DFT results

Q: What does DD-RSH-CAM with spin-orbit coupling give for Mg3Ga3N5 in P2/m?
A: The calculated difference between the lowest direct and fundamental band gaps (E_dir − E_g) in DD-RSH-CAM is 0.00 eV.

Q: What does r²SCAN give for Fe2Ni in I4/mmm?
A: The total magnetic moment per atom is 2.09 μB per atom.

Q: What does r²SCAN+U give for MgMnO3 in R-3?
A: The G-modulus is 103 GPa and the Young's modulus E is 260 GPa.

Task: estimate the r²SCAN result for BiGaO3 in R3c.
Answer: d_h 27.6 pC/N, minimum principal converse piezoelectric coefficient d with the field along the polar axis 5.5 pC/N, largest shear component of the piezoelectric tensor d_ij 373.2 pC/N and maximum thickness-shear electromechanical coupling coefficient k² 74.4 %

Q: What does r²SCAN give for Sc3CO2 in Immm?
A: The cell volume per atom is 11.6 Å^3/atom.

Q: What does r²SCAN give for SrPtAl4Ge2 in P4/mmm?
A: The cell volume per atom is 19.3 Å^3/atom.

Q: What does r²SCAN+rVV10 give for Sc2ZrN3 in Immm?
A: The bulk modulus K is 235 GPa.

Q: What does r²SCAN+U give for normal spinel MnGa2O4?
A: The calculated bandgap is 2.27 eV.